Simulation summary

The reaction O-H* + Hf(NMe2)4 → O-Hf(NMe2)3* + HNMe2 (Hf(NMe2)4 = tetrakis(dimethylamido)hafnium) at a full inhibitor layer of (3-aminopropyl)triethoxysilane (bound by APTES + H* → SiC7H18NO2* + C2H6O; 1.4 per nm²), less one molecule per cell, on a-SiO<sub>2</sub> with an OH site density of 4.1 sites/nm² (1.45 nm² cell, gas at 10 Pa) was studied in transition-state theory on r²SCAN+rVV10 (remark: not checked against measurements; from a constrained structure, not a true saddle; one patch of a glass that a learned potential made; the slab has a lower form; with estimated vibrations), where its log10(net TOF / s⁻¹) at 150 °C, without competing reactions equals 4.1, its log10(net TOF / s⁻¹) at 250 °C, without competing reactions equals 4.1 and its log10(net TOF / s⁻¹) at 350 °C, without competing reactions equals 3.5.

Within transition-state theory on ωB97M-V//r²SCAN+rVV10, the reaction O-H* + Ru(tmm)(CO)3 → O-Ru(CO)3(tmm·H)* (Ru(tmm)(CO)3 = tricarbonyl(trimethylenemethane)ruthenium) at a full inhibitor layer of bis(dimethylamino)dimethylsilane (bound by SiMe2(NMe2)2 + H* → SiC4H12N* + C2H7N; 2.0 per nm²), less one molecule per cell, on OH/NH-covered β-Si<sub>3</sub>N<sub>4</sub>(0001), with 6.0 OH nm⁻² and 6.0 NH nm⁻² (1.50 nm² cell, gas at 10 Pa) (remark: not checked against measurements; the product can fall back, so it assumes a further step that takes 1 s; the slab has a lower form; with estimated vibrations) is found to have a log10(net TOF / s⁻¹) at 150 °C, without competing reactions of -10.1, a log10(net TOF / s⁻¹) at 250 °C, without competing reactions of -9.4 and a log10(net TOF / s⁻¹) at 350 °C, without competing reactions of -10.1.